First-principles data

formula & space group & case & theory & result \\
\hline
Re17OsGeAs41 & Cm & (201) surface & r2SCAN+rVV10 & surface energy 1.3 J/m2 \\
Cs$_{3}$Zr$_{7}$BCl$_{20}$ & R$\bar{3}$c & - & r2SCAN+rVV10 & formation energy -2.2 eV/atom \\
barium pyroborate & P$\bar{1}$ & - & PBEsol & volume 16 Å³/atom \\
Hf$_{2}$C & P$\bar{3}$m1 & - & r2SCAN & bulk modulus 147 GPa \\